Formula & Space group & System & Method & Remark & Result & observed \\
\hline
diniobium carbide (Nb$_{2}$C) & - & (010) film, about 8 Å thick, with Ti for the outermost Nb & HISS & - & computed energy band gap 0.00 eV & - \\
FeCoNi3Pt3 & C2/m & - & DFT-r2SCAN & - & crystal density 14.13 g/cm³; nearest-neighbor distance averaged over all atoms 2.605 Å; cell length a 7.169 Å; unit-cell parameter b 7.573 Å; length of lattice vector c 5.210 Å; conventional-cell β 133.3 degrees & - \\
MgCd$_{3}$Zn$_{2}$S$_{6}$ & P31m, no. 157 & (10$\bar{1}$0) facet, 17.9 Å film & DFT-PBEsol & - & computed minimum vertical band gap 1.898 eV & - \\
Hg$_{3}$STe$_{2}$ & Cmc2$_{1}$, no. 36 & (100) facet, 20.0 Å film & DFT-r2SCAN & - & computed energy band gap 0.41 eV & - \\
NaScGe2O6 & C2/c & (001) surface, 5.3 Å film & HISS & - & conduction band minimum below the vacuum level 2.94 eV & - \\
ZrVO$_{4}$ & C2/m, no. 12 & O-site F (site 2 of 4), 12.5% F & TM & doubtful & computed largest energy gap near the Fermi level 1.928 eV & - \\
H8N2IBr & P4mm & - & vdW-DF2 & - & mean atomic volume 13.5 Å³/atom & - \\
Al3GaN4 & P3m1 & neutral Al vacancy (site 3 of 3), 32-atom cell & SCAN & - & total spin moment per cell 2.999 μ_B; largest local magnetic moment (spin contribution) 0.565 μ_B & - \\
ZrTi$_{3}$C$_{2}$S$_{2}$ & P3m1, no. 156 & neutral Ti-site vacancy (site 3 of 3), 32-atom cell & DFT-r2SCAN & - & density of states within about 0.4 eV of the Fermi energy 0.320 states/eV per atom & - \\
pentaniobium trisilicide (Nb$_{5}$Si$_{3}$) & Fmmm, no. 69 & - & WC & - & density of states within about 0.4 eV of the Fermi energy 0.431 states/eV per atom & - \\
Mn$_{2}$CoB$_{2}$ & Cmmm, no. 65 & Co-site Pd, 1 in 6 & DFT-r2SCAN & - & density of states within about 0.4 eV of the Fermi energy 0.391 states/eV per atom; spin polarisation near the Fermi level 20.37 %; total spin moment per cell 41.46 μ_B; largest local magnetic moment (spin contribution) 2.909 μ_B & - \\
Ru$_{2}$NiB$_{2}$ & P4/mbm, no. 127 & neutral interstitial H atom, 40-atom cell & DFT (LDA) & - & density of states within about 0.4 eV of the Fermi energy 0.635 states/eV per atom & - \\
Y$_{3}$Cu$_{2}$Au & P4/mmm, no. 123 & - & DFT-PBEsol & doubtful & modulus of rigidity (Hill average) 35.44 GPa; ν$_{VRH}$ 0.314; speed of sound (longitudinal, polycrystalline) 4.089 km s⁻¹; S-wave velocity of the polycrystalline material 2.128 km s⁻¹; Debye temperature Θ$_{D}$ from the average sound velocity 257.4 K & - \\
HfPt$_{9}$Sn$_{2}$ & P4/mmm, no. 123 & Pt-site Au (site 3 of 4), 1 in 36 & PET-OMat-S (machine-learned potential) & - & energy of substitution 0.68 eV & - \\
ordered In$_{0.5}$Al$_{0.5}$Sb & P3m1, no. 156 & - & DFT-PBEsol & - & elastic stiffness coefficient c$_{44}$ 19.32 GPa; ν$_{VRH}$ 0.284; speed of sound (longitudinal, polycrystalline) 3.991 km s⁻¹; S-wave velocity of the polycrystalline material 2.191 km s⁻¹; Debye temperature Θ$_{D}$ from the average sound velocity 229.4 K & - \\
RhPd$_{8}$ & I4/mmm, no. 139 & (110) facet, 11.6 Å film & HSEsol & - & computed energy band gap 0.00 eV & - \\
LuPdAs & P31m & Au substituting for Pd, 1 in 9 & DFT-r2SCAN & - & cell length a 6.976 Å; length of lattice vector c 3.950 Å; average nearest-neighbor distance at the 4-coordinate dopant site 2.706 Å; relative change in volume per atom 0.696 % & - \\
InSnGaTe$_{3}$ & Fmm2, no. 42 & - & DFT-r2SCAN & - & mean atomic volume 29.4 Å³/atom & - \\
Ra$_{2}$PdO$_{3}$ & Immm, no. 71 & neutral O-site vacancy (next to 1 Pd), 30-atom cell & HISS & - & computed largest energy gap near the Fermi level 1.753 eV; computed E$_{LUMO}$ − E$_{HOMO}$ 1.753 eV & - \\
Sc$_{2}$InN & P6$_{3}$/mmc, no. 194 & (10$\bar{1}$0) facet, 8.4 Å film & DFT-PBEsol & - & surface energy 1.77 J m-2 & - \\
NbV$_{7}$W$_{6}$ & Pm, no. 6 & - & DFT-PBEsol & - & crystal density 12.78 g/cm³; nearest-neighbor distance averaged over all atoms 2.621 Å; cell length a 6.666 Å; unit-cell parameter b 4.341 Å; length of lattice vector c 7.525 Å; conventional-cell β 112.1 degrees & - \\
BaAg2BiAs & P4/nmm & Rb substituting for Ba, 1 in 8 & HSE03 & - & density of states within about 0.4 eV of the Fermi energy 0.244 states/eV per atom & - \\
Ta$_{4}$Ni$_{3}$ & Cmmm, no. 65 & neutral Ta-site vacancy (14-fold site), 28-atom cell & DFT-r2SCAN & - & density of states within about 0.4 eV of the Fermi energy 0.888 states/eV per atom & - \\
Rh$_{2}$Pt$_{3}$ & I4/mmm, no. 139 & (101) facet, 8.1 Å film & DFT-HSE06 & doubtful: it includes the strain energy of another functional's geometry & surface energy 2.19 J m-2 & - \\
Ca$_{8}$As$_{5}$S & I$\bar{4}$, no. 82 & neutral As-site vacancy (site 2 of 2), 28-atom cell & DFT-PBEsol & - & density of states within about 0.4 eV of the Fermi energy 0.104 states/eV per atom & - \\
delafossite ScCuO2 & R-3m & Se substituting for Cu, 1 in 7 & DFT-PBEsol & - & total spin moment per cell 1 μ_B; largest local magnetic moment (spin contribution) 0.173 μ_B & - \\
cubic zirconium nitride & - & (110) facet, 9.7 Å film & DFT-PBEsol & - & computed energy band gap 0.00 eV & bulk ZrN (NaCl type, Fm-3m): band gap 0 eV (a metal, no gap) \\
InGa5Te4S2 & Cm & sheet, 2 layers & r2SCAN+D3(BJ) & doubtful & E$_{vac}$ − E$_{VBM}$ 5.49 eV & - \\
IrGa4Al & I4/mcm & - & DFT-PBEsol & - & bulk elastic modulus 110 GPa & - \\
Ca$_{4}$Bi$_{2}$Sb & I$\bar{4}$2d, no. 122 & Bi-site In, 1 in 8 & DFT-PBEsol & - & density of states within about 0.4 eV of the Fermi energy 0.303 states/eV per atom & - \\
Rb5AgSb2 & R-3m & - & DFT-r2SCAN & - & cell length a 6.233 Å; length of lattice vector c 29.78 Å & - \\
V$_{3}$B$_{2}$ & P4/mbm, no. 127 & vanadium-site Zn (12-fold site), 1 in 18 & AM05 & - & density of states within about 0.4 eV of the Fermi energy 0.431 states/eV per atom & - \\